- Al$_{7}$BN$_{8}$ [Cm], Hf substituting for Al, an ordered alloy, on the 4b site with 4 N neighbours at a mean 1.90 Å: DFT (r2SCAN) minimum Hf–N interatomic distance in charge state 0 2.05 Å, off-centre displacement of the Hf atom at charge 0 0.16 Å, minimum Hf–N interatomic distance in charge state -1 2.05 Å, off-centre displacement of the Hf atom at charge -1 0.15 Å